Calculated properties

Q: What does rev-vdW-DF2 give for Ta substituting for one Cu atom at a depth of 1.8 Å in Cu(100)?
A: The vertical position of Ta above the clean surface's outermost atoms is -1.63 Å, the off-site displacement of Ta is 0.12 Å, the nearest Ta–Cu separation is 2.58 Å, the Bader charge on Ta is 1.03 e and the maximal displacement magnitude among host atoms is 0.17 Å.

Task: estimate the GGA-PBEsol result for the band of the scissor of NH2 bonded to Al (2 modes per cell) at the reacting site before the step N-H* + SiMe3(NMe2) → N-SiMe3* + HNMe2 on AlN(10$\bar{1}$0) with NH$_2$ and H coadsorbed one per site on all first-layer Al and N atoms respectively (0.9 nm² cell) (remark: not checked against measurements).
Answer: out-of-plane IR intensity per cell 31 km/mol

Q: What does ωB97X-D3(BJ) give for gaseous Ru(OAc)3⁻ (singlet, anion of: tris(acetato)ruthenium)?
A: The zero point energy (ZPE) is 4.223 eV.

Task: estimate the rev-vdW-DF2 result for Ir(CH3C(O)CC(CH3)O)(acac)2 adsorbed on Ir(211) (acac: acetylacetonate).
Answer: Bader net charge Q$_{ads}$ -0.68 e, ΔΦ$_{ads}$ at an area of 1.82 nm² per adsorbate -1.28 eV and highest harmonic vibrational frequency of the adsorbate 3056 cm-1

Task: estimate the scalar-relativistic PBE0 result for an isolated pair of neutral Cr and Tl atoms (lowest electronic state found, head-on collision, by centre-of-mass energy) (remark: not checked against measurements).
Answer: turning-point distance for a collision energy of 300 eV 0.886 Å, turning-point distance for a collision energy of 1000 eV 0.654 Å and turning-point distance for a collision energy of 3000 eV 0.4705 Å

Q: What does transition-state theory on rev-vdW-DF2//r²SCAN+rVV10 give for the reaction [C4H10N]* + MoCl5 → Cl* + [C4H10N]MoCl4 at a full inhibitor layer of butylamine (bound by BuNH2 → C4H10N* + ½ H2; 6.1 per nm²) on pristine W(110) (1.48 nm² cell, gas at 10 Pa) (remark: not checked against measurements; each molecule is taken to wait as the bound ion; from a constrained structure, not a true saddle; other bonds change too; the adsorbed precursor is ionized, so this holds only at about one per cell; the top may be a constrained point on the way into the layer; with estimated vibrations)?
A: The common logarithm of the net per-site reaction rate in s⁻¹ at 250 °C, competition from other reactions ignored is -8.9, the common logarithm of the net per-site reaction rate in s⁻¹ at 400 °C, competition from other reactions ignored is -7.1 and the common logarithm of the net per-site reaction rate in s⁻¹ at 550 °C, competition from other reactions ignored is -6.0.

Task: estimate the rev-vdW-DF2 result for the reaction Ta(NH)* → Ta* + NH* on N-terminated ε-TaN(10-11) (remark: the saddle has no imaginary mode on a rigid slab; the barrier may be far too high, as the path may not begin at the reactant's lowest pose).
Answer: d(Ta–N) at the transition state for the bond being cleaved 3.24 Å, total net Bader charge of the adsorbed species in the TS geometry -0.24 e and zero-point vibrational energy correction to the forward reaction barrier -0.02 eV

Task: estimate the RPBE//rev-vdW-DF2 result for the reaction RhCl(CO)2* + O* → RhCl(CO)* + CO2* on Rh(111) precovered with 6.0 O per nm² (1.01 nm² cell) (remark: the layer rearranges into a higher form than its reference, and a lower one may exist; the barrier may be too low, as DFT didn't follow the whole path).
Answer: E$_{TS}$ − E$_{IS}$, with the reactants adsorbed separately as the initial state 1.50 eV

Q: What does LDA give for P21/c-phase ZrO$_2$ with 6.25% of cation sites La, 3.12% of cation sites Si and 1.56% of O sites vacant to compensate charge (stress-free, one quasi-random Zr29La2SiO63 cell) (remark: not checked against measurements)?
A: The shortest pseudocubic lattice parameter is 5.137 Å, the intermediate axis length of the pseudocubic unit cell is 5.199 Å and the longest pseudocubic lattice parameter is 5.276 Å.

Q: What does r²SCAN give for a Zn atom (bonded to 4 O; 3.57 Å from the defect) at an O vacancy holding one H (charge +1; as H on metal; the missing O was bonded to 1 Ga and 2 Zn; nearest metals Zn at 1.8 Å, Zn at 2.6 Å, Ga at 3.5 Å, Zn at 3.6 Å and Zn at 3.6 Å) in InGaZnO$_4$ in the amorphous state (remark: such values missed their lab check; a learned potential made the glass; includes a lasting rearrangement of the glass; the sign means little, as η is near 1)?
A: The zinc-67 quadrupolar coupling C_Q is -42.7 MHz and the EFG asymmetry parameter η is 0.97.

Q: What does rev-vdW-DF2//r²SCAN+rVV10 give for the reaction Hf(NMe2)4 → C8H23HfN4* + H* (by C-H scission; Hf(NMe2)4 = tetrakis(dimethylamido)hafnium) at a full inhibitor layer of CF3COOH (bound by CF3COOH → C2O2F3* + ½ H2; 6.3 per nm²), less one molecule per cell, on pristine Ru(0001) (1.57 nm² cell) (remark: not checked against measurements)?
A: The E$_{TS}$ relative to the separated reactants is 0.64 eV, the transition-state destabilization by the inhibitor (positive if raised), inhibited minus uninhibited surface at their respective best sites is 3.47 eV and the reaction energy to the adsorbed products, relative to the separated reactants is -0.63 eV.

Q: What does PBE0-D3(BJ)//ωB97X-D3(BJ) give for BCl$_3$(OH$_2$)(g) dissociating to BCl$_3$(g) and H$_2$O(g) (remark: not checked against measurements)?
A: The dissociation energy at 0 K is 0.22 eV.

Q: What does scalar-relativistic LDA give for an isolated pair of neutral B and Mo atoms (lowest electronic state found, relative to the separate atoms) (remark: not checked against measurements)?
A: The pair interaction energy at an interatomic distance of 0.4 Å is 860.1 eV, the pair interaction energy at an interatomic distance of 0.45 Å is 620.1 eV, the pair interaction energy at an interatomic distance of 0.5 Å is 458.2 eV, the pair interaction energy at an interatomic distance of 0.6 Å is 264.1 eV, the pair interaction energy at an interatomic distance of 0.7 Å is 156.5 eV and the pair interaction energy at an interatomic distance of 0.8 Å is 92.10 eV.

Q: What does transition-state theory on r²SCAN+rVV10 give for the reaction O-H* + MoO2Cl2 → O-MoO2Cl* + HCl at a full inhibitor layer of 1,2-ethanedithiol (bound by ethanedithiol + OH* → C2H5S2* + H2O; 2.7 per nm²) on amorphous Al$_2$O$_3$ with 7.2 OH/nm² (1.11 nm² cell, gas at 10 Pa) (remark: not checked against measurements; one patch of a glass that a learned potential made; the slab has a lower form; with estimated vibrations)?
A: The common logarithm of the net per-site reaction rate in s⁻¹ at 250 °C, competition from other reactions ignored is -7.3, the common logarithm of the net per-site reaction rate in s⁻¹ at 400 °C, competition from other reactions ignored is -6.0 and the common logarithm of the net per-site reaction rate in s⁻¹ at 550 °C, competition from other reactions ignored is -5.2.

Q: What does r²SCAN+rVV10 give for an α-In2Se3-type monolayer of In2S3 (at -2% biaxial strain, in a form with sixfold metals and the middle anion moved along a lattice vector, on the polar form's lattice) (remark: not checked against measurements)?
A: The ΔE relative to the polar phase is -84.82 meV per 5-atom cell.

Task: estimate the HSE06-D3(BJ)//r²SCAN+rVV10 with a ωB97M-V cluster correction result for the etch step (*Si)SiCl3 + Cl2(g) → *SiCl + SiCl4(g) (Cl2 breaking the last Si-Si back bond) on Si(111), with one H on each top Si atom (1.15 nm² cell) (remark: r2SCAN+rVV10 missed its lab check on barriers; a lower path may exist).
Answer: E$_a$ from the adsorbed state 1.69 eV, transition state energy with respect to the separated reactants 1.42 eV, reverse barrier from the adsorbed products 4.86 eV and effective barrier including desorption, defined as the largest rise from any state to a later state 1.69 eV

Q: What does transition-state theory on r²SCAN+rVV10 give for the reaction SiH2Cl2(g) → SiHCl2* + H* (dissociative adsorption) at two bonded surface atoms (bare Ge and bare Ge) on otherwise H-covered Ge(110) (1.36 nm² cell) (remark: this method missed its lab check on barriers)?
A: The decadic logarithm of the rate per available site in 1/s, from the gas phase over the barrier, at 1 Torr and 300 °C is -2.3, the decadic logarithm of the rate per available site in 1/s, from the gas phase over the barrier, at 1 Torr and 400 °C is -1.8, the decadic logarithm of the rate per available site in 1/s, from the gas phase over the barrier, at 1 Torr and 500 °C is -1.4, the log k (base 10, s⁻¹) referenced to the adsorbed state, T = 300 °C is 5.5, the log k (base 10, s⁻¹) referenced to the adsorbed state, T = 400 °C is 6.4 and the log k (base 10, s⁻¹) referenced to the adsorbed state, T = 500 °C is 7.1.

Q: What does HSE06+rVV10 on r²SCAN+rVV10 geometries give for Cs adatom on freestanding O-doped divacancy graphene with 4 O atoms substituted at the vacancy edge (remark: not checked against measurements)?
A: The ΔE‡ for passage through the sheet, relative to the landing site is 6.33 eV.

Task: estimate the r²SCAN+rVV10//rev-vdW-DF2 result for MoO2(acac)2 adsorbed on Mo(111) (acac: acetylacetonate) (remark: the same calculation in rev-vdW-DF2 missed its lab check on binding energies; some starts fell apart, so it may be short-lived).
Answer: free energy of adsorption with harmonic vibrational contributions at 200 °C and 10 Pa -6.08 eV, free energy of adsorption with harmonic vibrational contributions at 300 °C and 10 Pa -5.70 eV and free energy of adsorption with harmonic vibrational contributions at 400 °C and 10 Pa -5.32 eV

Task: estimate the transition-state theory on ωB97M-V//r²SCAN+rVV10 result for the reaction O-H* + MoO2Cl2 → O-MoO2Cl* + HCl at a full inhibitor layer of benzotriazole (bound by benzotriazole + OH* → C6H4N3* + H2O; 2.1 per nm²) on amorphous SiO$_2$ with 4.1 OH/nm² (1.45 nm² cell, gas at 10 Pa) (remark: not checked against measurements; one patch of a glass that a learned potential made; the slab has a lower form; with estimated vibrations).
Answer: Arrhenius activation energy of the surface reaction starting from the adsorbed state at 400 °C 1.38 eV, log10 of the rate constant from the adsorbed state in s⁻¹ at 400 °C 2.9, log10 of the back-reaction rate constant in s⁻¹ at 400 °C 8.8, E$_a$ for desorption of the gaseous product (Arrhenius, 400 °C) 0.41 eV, log10 of the desorption rate constant of the gaseous product in s⁻¹ at 400 °C 12.0 and log10 of the probability of reaction per gas-surface collision at 400 °C -6.6

Q: What does HISS give for As incorporated on the O sublattice ($\mathrm{As_{O}}$) in beta-Ga$_2$O$_3$ (C2/m) (on the O site with 4 Ga neighbours at a mean 2.01 Å, net spin 0 μB at charge +3 and 1 μB at charge +2, in a metastable form at charge +2) (remark: it has rearranged away from the named sites; one charge is never the lowest (negative U); this method missed its lab check)?
A: The charge-state transition level (+3/+2) referenced to the VBM is 4.23 eV and the charge-state transition level (+3/+2) under the CBM is 1.17 eV.

Task: estimate the LAK on r²SCAN geometries result for an O atom (bonded to 1 In, 1 Ga and 2 Zn; 3.12 Å from the defect) at interstitial H (charge -1; as a hydroxyl; nearest metals Ga at 2.5 Å, Ga at 2.6 Å, Zn at 2.7 Å, Zn at 2.7 Å and Zn at 3.0 Å) in amorphous In-Ga-Zn oxide (In:Ga:Zn = 2:1:2) (remark: such values missed their lab check; a learned potential made the glass; it may ionize in a larger cell; metals trap two of the electrons, and in HSE06 such forms are almost never as stable as charge +1; includes a lasting rearrangement of the glass).
Answer: oxygen-17 quadrupolar coupling C_Q 1.52 MHz

Task: estimate the RPBE ΔSCF on r²SCAN+rVV10 geometries result for an S atom (bonded to 2 Ru and Al of the surface) of reacted H2S (split into S (on Al and Ru) and 2 × H (on Ru)) on bare (110) face of RuAl (coverage 1.00 per nm²) (remark: its lab check passed, but had no case like this; other products may be lower).
Answer: binding energy of the S 2p3/2 photoemission line (zero at the Fermi level, calibrated using one measured line) 161.21 eV

Task: estimate the r²SCAN with HSE06 band edges result for a Cr interstitial defect ($\mathrm{Cr_{i}}$) in rutile GeO$_2$ (P4$_2$/mnm) (remark: a lower state may be missing; a further charge may be stable).
Answer: upper limit of the stable charge-state range 3 e and minimum stable charge state 1 e